Computed values

compound	symmetry	method	modulus of rigidity [GPa]	E-modulus [GPa]
AlLiSeTe	Pna21	r2SCAN+rVV10	16	42
Au4Hf3O8	R-3m	r2SCAN	39	105